- first transition state in the aqueous cleavage of the Si-O bond of Si(CH3)2(OH)-OSi(OH)3 (a cluster model of a low-k organosilicate) by F⁻ with NH4⁺, 3 further explicit waters, etchant at 1 mol/L, its parts already together, associative path; at this point: Si-F forms: ωB97M-V/SMD//B3LYP-D4 bond order (Wiberg) of the Si–O linkage to the departing fragment 0.71, IAO-derived charge of the silicon center 1.70 e, IAO charge on the leaving O -1.01 e, Wiberg bond index (WBI) for the incipient Si–F bond 0.19
- ferroelectric orthorhombic hafnium dioxide, F substituting for O paired with F substituting for O, charge -1, spin 1/2, on the O site with 3 Hf at a mean 2.10 Å and the O site with 4 Hf at a mean 2.18 Å, about C1 symmetry, nucleus: O with 3 Hf at 2.02 to 2.18 Å, 2.18 Å from the atom with the most spin: DD-PBE0 on HSE06 geometries (remark: this charge is never the stable one; the electron may be partly the host's own) Fermi contact hyperfine coupling a_iso of ¹⁷O -13.1 MHz, uniaxial hyperfine constant b of the oxygen-17 nucleus (A∥ = a + 2b) -3.42 MHz, C_Q(¹⁷O) 1.89 MHz, integrated spin magnetization in the atom's Voronoi volume 0.051 electrons
- alpha-quartz silicon(IV) oxide, Mg substituting for Si paired with Na in an interstitial position, ground-state configuration in each charge state: DD-r2SCAN (remark: not checked against measurements) V_rel (q = -1, E_F = VBM) 33.7 Å3, relaxation volume in charge state -1 with the Fermi level at the conduction band minimum 13.1 Å3, change in formation energy per unit tensile biaxial strain in the (001) plane for charge state -1 with the Fermi level at the valence band maximum -182 meV/%, rate of change of the formation energy with uniaxial-stress tensile strain along [100], q = -1, Fermi energy at the valence band edge, lowest value over orientations -129 meV/%, formation energy change per unit tensile strain under [100] uniaxial stress, highest value over orientations, q = -1, E_F at the valence band maximum -44 meV/%
- hydroxylated α-Al2O3(0001) surface (15.3 bridging OH nm⁻²), reaction O-H* + Ga2Cl6 → O-Ga2Cl5* + HCl (first ligand exchange), periodic surface cell, 1.37 nm²: r2SCAN+rVV10 (remark: this method missed its lab check on barriers; a barrierless path may exist; a higher saddle may lie on the way; other bonds change too) reverse reaction barrier relative to the adsorbed product state 0.50 eV
- substitutional Nb at the Ti site 0.8 Å below the Si/Ti-terminated TiSi(210) surface, lattice parameters b < c < a: RPBE on rescaled rev-vdW-DF2 geometries (remark: the same calculation in rev-vdW-DF2 missed its lab check on pure metals) substitution energy E_sub (Nb on the Ti site, elemental solid reference states) 0.13 eV, solute segregation energy (zero at the corresponding site 5.1 Å deep, negative where this site is more stable) -0.06 eV
- phosphorus interstitial in the subsurface region of Ir(100), most stable subsurface site at depths of 2.15 to 4.3 Å, 1.7 P per nm²: rev-vdW-DF2 (remark: this method missed its lab check on pure metals; the real surface reconstructs, unlike this one; a host atom moved far off its site) phosphorus absorption energy (gas reference: PH3 minus 3/2 H2, negative for exothermic uptake) 1.59 eV
- CdTe (F-43m) with Br replacing 6.25% of the Te atoms (9.0×10²⁰ cm⁻³), periodic impurity array (q = 0), undoped r2SCAN+rVV10 latt. params., w/o SOC: r²SCAN (remark: not checked against measurements; the Fermi level is uncertain; the sampled k-points may miss some valleys) Fermi level relative to the conduction band minimum 1.125 eV
- zinc-blende GaAs [F-43m], Te on As's site next to a vacancy of Ga, charge -1, spin 1/2, about Cs symmetry, nucleus: As with 4 Ga at 2.45 to 2.48 Å, 4.06 Å from the atom with the most spin, mean of 2 alike: r2SCAN on HSE06 geometries (remark: sensitive to the k-mesh) quadrupole coupling constant e²qQ/h of ⁷⁵As 11.3 MHz, integrated spin magnetization in the atom's Voronoi volume 0.046 electrons
- amorphous In-Ga-Zn-O (In:Ga:Zn = 1:4:1), O atom (bonded to 3 Ga; 2.69 Å from the defect) at an O vacancy holding one H (charge +1; as H on metal; the missing O was bonded to 1 In, 2 Ga and 1 Zn; nearest metals Ga at 1.8 Å, Zn at 2.1 Å, Ga at 2.3 Å, In at 2.4 Å and Ga at 3.5 Å): HSE06 on r2SCAN geometries (remark: such values missed their lab check; a learned potential made the glass) ¹⁷O quadrupolar coupling constant C_Q 5.09 MHz
- magnesium monoxide, F substituting for O paired with F substituting for O, charge +1, spin 1/2, about D2h symmetry, nucleus: F with 4 Mg at 2.03 to 2.19 Å, part of the defect, 2.4 Å from the atom with the most spin, mean of 2 alike: DD-PBE0 on HSE06 geometries (remark: this charge is never the stable one) ¹⁹F isotropic hfc constant 1681 MHz, anisotropic ¹⁹F hyperfine constant b (A∥ = a + 2b) 55.2 MHz, integrated spin magnetization in the atom's Voronoi volume 0.105 electrons
- a-GaZnO (Ga:Zn = 5:1), Ga atom (neighbours O at 1.83, 1.87, 1.97, 1.99 and 2.03 Å; nearest metal Ga at 2.92 Å; 2.38 Å from the defect) at interstitial H (charge +1; as a hydroxyl; nearest metals Ga at 2.3 Å, Ga at 2.4 Å, Ga at 2.5 Å, Ga at 2.6 Å and Ga at 3.4 Å): r2SCAN ΔSCF (remark: not checked against measurements; a learned potential made the glass; includes a lasting rearrangement of the glass; without the cell's charged background, about 0.2 eV higher per unit of positive charge) Ga 2p core-level shift (CLS) from the mean Ga binding energy in the pristine film 0.18 eV
- disilicon dinitride oxide [No. 36], Bi substituting for Si, ground-state configuration in each charge state: HSE06 (remark: not checked against measurements) lowest principal value of the elastic dipole tensor for q = +1, E_F = E_VBM (positive = expansive) 6.1 eV, intermediate principal value of the elastic dipole tensor (positive = expansive) for charge state +1, Fermi level at the VBM 8.4 eV, largest principal elastic dipole component, q = +1, Fermi level referenced to and set at the VBM (positive sign for lattice dilation) 11.2 eV
- dissociation of adsorbed SiH2I2 into adsorbed SiHI2 and H on Br-covered, Si-terminated tetragonal MoSi2(112) (6.5 Br nm⁻²), cell cross-section 1.24 nm^2: optB88-vdW//rev-vdW-DF2 (remark: the same calculation in rev-vdW-DF2 missed its lab check on clean surfaces' barriers; the layer has a lower arrangement that the search missed; the surface itself rearranges; the layer rearranges into a higher form than its reference, and a lower one may exist) E_TS − E(gas-phase reactant) 1.00 eV
- A-lanthanum(III) oxide, N substituting for O paired with Sr substituting for La, charge +3, spin 1/2, on the O site with 4 La at a mean 2.39 Å, about C1 symmetry, nucleus: Sr with 7 O at 2.42 to 2.86 Å and 1 N at 2.66 Å, part of the defect, 2.66 Å from the atom with the most spin: r2SCAN on HSE06 geometries (remark: the isotropic part lacks core polarization) isotropic hyperfine interaction constant A_iso for ⁸⁷Sr -4.33 MHz, ⁸⁷Sr anisotropic hyperfine coupling b (A∥ = a + 2b) -0.45 MHz
- Al(CH3)2Cl adsorbed on Al/Sc-terminated Al3Sc(111) precovered with 5.2 I per nm², 1.16 nm² cell: r2SCAN+rVV10//rev-vdW-DF2 (remark: the same calculation in rev-vdW-DF2 missed its lab check on clean surfaces; the layer rearranges into a higher form than its reference, and a lower one may exist) binding energy to the surface (negative if bound) -0.97 eV
- aqueous Si-O scission with HF as the etching species (Si(OH)F2-OSiH3 cluster for SiO2), no additional explicit waters, 1 M etchant, associative pathway: ωB97M-V/C-PCM//B3LYP-D4 (remark: this method missed its lab check) G_rel of the reactant complex (RC) at 25 °C, with the infinitely separated reactants set to zero 9.9 kJ mol⁻¹, Gibbs free energy difference ΔG at 25 °C of transition state 1 (Si-F formation accompanied by H transfer) with respect to the sum of the isolated reactants 101.0 kJ mol⁻¹, ΔG of the first intermediate (adduct) vs. separated reactants at 25 °C 6.8 kJ mol⁻¹, ΔG‡(TS2, H transfer) measured from the separated reactants at 25 °C 96.1 kJ mol⁻¹, Gibbs free energy of the second intermediate (adduct) relative to the separated reactants at 25 °C 21.0 kJ mol⁻¹, Gibbs free energy of the product complex relative to the separated reactants at 25 °C 3.8 kJ mol⁻¹
- h-boron nitride [No. 194], Si substituting for B, net magnetization 0 μB (q = +1), 1 μB (q = 0): r2SCAN + one-dimensional multiphonon theory with HSE06 coupling (remark: one vibration describes it poorly; from an extrapolated curve; near or past the s-wave limit, so it only shows fast capture; such values missed their lab check badly, and real capture can be far faster) σ_n (direct multiphonon, 300 K, q = +1) 2.9e-13 cm²
- H interstitial near the nitrided SiO2–4H-SiC(11-20) interface, 1.4 Å from interface 1 in a-SiO2, bonded to 1 N for q = +1 and to 1 Si for q = -1: HSE06 (remark: one site in one model; its depth differs with its charge) total spin moment in charge state +1 0.00 μB, nearest-neighbour distance of the H atom (H–N), q = +1 1.026 Å, intrinsic atomic orbital (IAO) partial charge of H in charge state +1 0.34 e
- unsupported 12-cation-layer (011) slab cleaved from ferroelectric o-ZrO2 (Pca21), polar axis along c, clean surfaces: r2SCAN+rVV10 (remark: this method missed its lab check; it may have no barrier to the lower form; only metastable) cation layer 7–8 spacing change vs. bulk (layer 1 at the positive polar face) -2.0 %, cation layer 8–9 spacing change vs. bulk (layer 1 at the positive polar face) 4.6 %, cation layer 9–10 spacing change vs. bulk (layer 1 at the positive polar face) -5.8 %, cation layer 10–11 spacing change vs. bulk (layer 1 at the positive polar face) 11.5 %, cation layer 11–12 spacing change vs. bulk (layer 1 at the positive polar face) -17.1 %
- reaction of adsorbed TiF4 with adsorbed hydrogen to form adsorbed TiF3 and adsorbed HF on Si/Ti-terminated C54-TiSi2(131), with cell axes ordered a < b < c: harmonic transition-state theory on rev-vdW-DF2 (remark: this method missed its lab check on barriers; the saddle is only one stage's, and another may be higher; DFT didn't follow the whole path) log10 of the site-normalized forward rate constant in s⁻¹ at unit coverages, 200 °C 0.5, log10 of the site-normalized forward rate constant in s⁻¹ at unit coverages, 300 °C 2.9, log10 of the site-normalized forward rate constant in s⁻¹ at unit coverages, 400 °C 4.6, log10 of the reverse rate constant in s⁻¹ at 300 °C, per site at unit coverages 7.7
- a-InZnO (In:Zn = 1:1), O atom (bonded to 1 In and 3 Zn; 2.99 Å from the defect) at interstitial H (charge -1; as a hydroxyl; nearest metals Zn at 2.4 Å, Zn at 2.5 Å, Zn at 2.8 Å, Zn at 2.8 Å and Zn at 2.8 Å): r²SCAN (remark: such values missed their lab check; a learned potential made the glass; it may ionize in a larger cell; metals trap two of the electrons, and in HSE06 such forms are almost never as stable as charge +1) ¹⁷O quadrupolar coupling constant C_Q -2.57 MHz, asymmetry parameter η of the electric field gradient tensor 0.86
- third intermediate in the aqueous cleavage of the Ge-O bond of Ge(OH)F2-OSiH3 (a cluster model of SiGe's oxide) by OH⁻, 3 further explicit waters, etchant at 1 mol/L, associative path; at this point: adduct: ωB97M-V/SMD//B3LYP-D4 bond order (Wiberg) of the Ge–O linkage to the departing fragment 0.59, IAO-derived charge of the germanium center 1.75 e, IAO charge on the leaving O -1.02 e
- polar orthorhombic (Pca21) HfO2 with Sc on 6.25% of the cation sites and compensating vacancies on 1.56% of the O sites, (111) film at +1% biaxial strain, one quasi-random Hf30Sc2O63 cell, uniform polarization reversal through the tetragonal structure: LDA (remark: the same calculation in r2SCAN+rVV10 missed its lab check; the tetragonal structure is distorted; real films switch at far lower fields) E_c,int from the path's maximum slope, forward direction 14.5 MV/cm, intrinsic E_c from the steepest slope of the path (backward) 14.0 MV/cm
- aqueous Si(NH2)3-NHBH2 + HF2⁻ reaction (Si–N cleavage, SiBN cluster model), 3 extra explicit H2O, [etchant] = 1 M, associative pathway: ωB97M-V/C-PCM//B3LYP-D4 (remark: this method missed its lab check; probably overstates the barrier, as another protonated group would leave first; ωB97M-V's Si-N barriers are far below those from measured etch rates) Gibbs energy of activation at 25 °C taken as the largest increase from the reactants or any preceding minimum on or off the reaction path 82.9 kJ mol⁻¹, common logarithm of the transition-state theory (TST) rate per bond per second in 1 molar etchant at 25 °C -1.7